[PET-MAD-S 1.6 (machine-learned potential)] MoTa₂W (No. 225): atomic volume = 16.8 Å³/atom